[transition-state theory on ωB97M-V//r2SCAN+rVV10] methylated amorphous SiO2 as a model for SiOCH, with 2.8 Si–CH3 nm⁻² and 1.4 OH nm⁻², pentakis(dimethylamido)tantalum adsorbed on a full inhibitor layer of acetic acid (bound by AcOH + OH* → C2H3O2* + H2O; 0.7 per nm²), lateral cell area: 1.45 nm² (remark: not checked against measurements; one patch of a glass that a learned potential made; the slab may have a lower form; with estimated vibrations): log10 of the rate constant of molecular desorption in s⁻¹ (150 °C) = 12.1